First-principles data

Within PBEsol+D3(BJ), K2GaH5 in P4/mmm (in the K2AlH5 lattice) is found to have a lowest ω_opt(Γ) (< 0 if imaginary) of 95.28 cm^-1. MgLaZnIn2 in I4mm was studied in r²SCAN+rVV10, where its volume per atom equals 24.0 Å³ per atom. Hf2Ir in P4/mmm was studied in MACE-MPA-0 (machine-learned potential), where its incompressibility equals 157 GPa. Ba2NF in R-3m (at a pressure of 8 GPa) was studied in r2SCAN meta-GGA, where its unit cell dimension a equals 3.870 Å, its c equals 18.89 Å, its calculated density equals 6.255 g cm⁻³, its mean NN distance equals 2.707 Å, its shortest F–X distance (X in the first shell) equals 2.790 Å and its first-shell F bond distance (max.) equals 2.790 Å. Within SOGGA, Li6PO5F in F-43m is found to have a CBM effective mass of 0.64 m0. Within r2SCAN meta-GGA, stannite Cu2CdGeTe4 (+1.6% strain along the [001] axis, no transverse cell relaxation) (remark: doubtful: the gap is so narrow that the bands may be crossed or inverted) is found to have a calculated direct band gap of 0.090 eV. Within CAM-B3LYP, ScGe2NbO8 in I-4 is found to have a calculated direct band gap of 7.892 eV, a G_VRH of 95.94 GPa, a Young's modulus (Voigt–Reuss–Hill average) of 252.5 GPa, an elastic stiffness coefficient c11 of 460.9 GPa, an elastic stiffness coefficient c12 of 184.4 GPa and an elastic stiffness coefficient c13 of 134.7 GPa. Within optB88-vdW, LaCuS2 in P3m1 (under +2.25% shear between [0001] and [1-100]) is found to have a lowest ω_opt(Γ) (< 0 if imaginary) of 48.53 cm^-1.